Computed values

Compound  Symmetry  Case  Method  Mean in-plane tensile surface stress [N/m]
Fe-Co-Sn compound FeCoSn₄  #97  (100) surface, top layer 2 Sn, then FeCo  DFT (r2SCAN)  1.6
shandite Co₃Sn₂S₂ (10-11) surface  -  top layer half a layer of CoSn, then S  DFT (r2SCAN)  0.6
NbPtGe  Pnma  (210) surface, ending in Ge over Nb  DFT (r2SCAN)  3.2
RuSn2  I4/mcm  (110) surface, ending in half a plane of Sn over Sn  DFT (r2SCAN)  1.3
chromium niobium selenide (CrNbSe₅)  #11  (001) surface, top layer half a layer of Se, then NbSe  r2SCAN+rVV10  0.8
MnSi2  P4/mmm  (100) surface, ending in half a plane of Si over Mn  DFT (r2SCAN)  -1.3
platinum tin telluride (PtSnTe)  #198  (110) surface, top layer half a layer of Sn, then Pt₂SnTe  DFT (r2SCAN)  -0.1
Ca₄GeSe₅ (130) surface  #79  top layer Ca₄GeSe₅, then Ca₄GeSe₅  r2SCAN+rVV10  0.8
barium hafnium oxide (Ba₃Hf₂O₇)  #139  (001) surface, top layer O, then Ba  DFT (r2SCAN)  1.5
C₅H₆N₃NaO₇ (101) surface  #11  top layer Na, then H₂N  r2SCAN+rVV10  -0.1
NiCo5S8  F-43m  (110) surface, ending in half a plane of S over half a plane of Co, half a plane of S and NiCo3S4  DFT (r2SCAN)  0.8
NdGa2  P6/mmm  (10-10) surface, ending in Ga over Nd  DFT (r2SCAN)  2.2